Calculated properties

## Pb₂SiC (R3m, rhombohedral), at 0.5 GPa
GAM results
near-Fermi-level density of states (DOS, window half-width ≈ 0.2 eV): 0.291 states/eV per atom

## BaSr2Zn4 (Immm)
LDA results
near-Fermi-level density of states (DOS, window half-width ≈ 0.2 eV): 0.756 states/eV per atom